compound; space group; case; theory; remark; result; experiment
MnRu₄Pb₃; I4/mmm, tetragonal; -; PBEsol; -; formation energy from the elements 0.44 eV/atom; -
GeSn₂Zn₃O₆; P4mm, tetragonal; -; LDA; -; calculated Eg 1.45 eV; -
MoAu₄; I4/mmm, tetragonal; -; HSE06; -; calculated Eg 0.00 eV; -
Sr₄In₆O₁₂S; I4̄3m, cubic; -; PBEsol; -; volume per atom 22.2 Å^3/atom; -
cadmium sulphide (CdS); R3m, rhombohedral; at 1.5 GPa; HSE06; -; calculated Eg 2.21 eV; CdS (P63mc) at ambient pressure: band gap = 2.4 eV (bulk)
MgScCuZn; P4̄3m, cubic; -; r2SCAN; -; calculated Eg 0.00 eV; -
Pd₃ZnO₆; Cmmm, orthorhombic; -0.5% uniaxial strain along [010]; r2SCAN; -; "strong-absorption onset (α = 10 μm⁻¹) 1.502 eV; reflectivity at 589 nm 45.22 %; index of refraction n for 589 nm light 4.058; extinction coefficient κ (λ = 589 nm) 2.011; index of refraction n for 193 nm light 1.513; extinction coefficient κ (λ = 193 nm) 1.614"; -
HfPd₂In; P4/mmm, tetragonal; +1.6% biaxial strain in the (001) plane, other dimensions held; MACE-MPA-0 (machine-learned potential); -; "E_strain 7.363 meV/atom; average in-plane stress (σxx + σyy)/2 (tensile > 0) 3.851 GPa"; -
L12 PdCu₃; Pm3̄m, cubic; -; OFR2; doubtful: the k-mesh, or the interpolation on it, may be too coarse; "N(E) within ~0.2 eV of EF 0.384 states/eV per atom; average electron speed at the Fermi level 6.922 10⁵ m/s"; -
D022 VPt3; I4/mmm; -; r2SCAN; -; "length of lattice vector a 3.861 Å; lattice parameter c 7.905 Å; crystal density 17.93 g/cm³; average nearest-neighbor distance 2.730 Å"; a = 3.86 Å (TiAl3 type (DO22))
zinc sulphide (ZnS); P3m1, trigonal; -1% biaxial strain in the (10-10) plane; GW (G0W0@r²SCAN); doubtful: the k-mesh, or the interpolation on it, may be too coarse; calculated minimum direct energy gap 3.571 eV; unstrained ZnS (sphalerite, F-43m): band gap = 3.6 eV (at Γ)
CdHgSSe; P3m1, trigonal; -1.6% biaxial strain in the (0001) plane; r2SCAN; -; strain perpendicular to the (0001) plane 1.485 %; -
Ga₃AlBAs₅; R3m, rhombohedral; -; PET-OMAD-S (machine-learned potential); -; compression modulus 74 GPa; -
CsRbK₂Sr₄Bi₄; I4mm, tetragonal; -; MN15-L; -; "hole effective mass mh* harmonically averaged over directions 0.783 m_e; median ħω of optical transitions 2.604 eV"; -
HfTa₂TiO₈; P2/m, monoclinic; -; WC; doubtful: it includes the strain energy of another functional's geometry; formation energy from the elements -2.97 eV/atom; -
Ni₄Mo₃WSe₁₆; C2, monoclinic; -; PBEsol; -; volume per atom 18.4 Å^3/atom; -
La2NiO4; I4/mmm; +4.5% uniaxial strain along [001]; PBEsol+SOC; not the ground state; magnetization M 0.10 Bohr magnetons per atom; -
AuAlS₂; P4₂/m, tetragonal; -; r2SCAN; -; calculated Eg 3.51 eV; -
Ta₃NbMo₂; I4/mmm, tetragonal; +0.5% biaxial strain in the (001) plane; PBEsol; -; calculated Eg 0.00 eV; -
C₃₀H₃₆Br₂N₂S₄; P1̄, triclinic; -; r²SCAN+D3(BJ); -; CBM effective mass 1.78 m_e; -
VNbO₅; P4/nmm, tetragonal; -; TPSS; doubtful: it includes the strain energy of another functional's geometry; formation energy from the elements -2.19 eV/atom; -
SrPtAl₂; P2₁/m, monoclinic; -; optB88-vdW; -; N(E) within ~0.4 eV of EF 0.468 states/eV per atom; -
C₈H₁₀N₂O₆; P1, triclinic; -; evGW0@r²SCAN; -; calculated Eg 6.43 eV; -
Al₆PAs₅; R3, rhombohedral; -; MACE-MPA-0 (machine-learned potential); -; formation energy from the elements -0.51 eV/atom; -